Q: What does r2SCAN+rVV10 shifted to the HSE06 gap give for C$_{21}$H$_{18}$O$_7$ (P1)?
A: The index of refraction at 589 nm along a principal axis tilted 25° from a is 1.59, the index of refraction at 35° to the b-axis for a wavelength of 589 nm is 1.98 and the n at 589 nm along the indicatrix axis 18° from the crystallographic c axis is 2.94.